First-principles data

crystal  symmetry  theory  average volume per atom [Å3/atom]
CdC2N2S2  C2/c  HSE06  20.9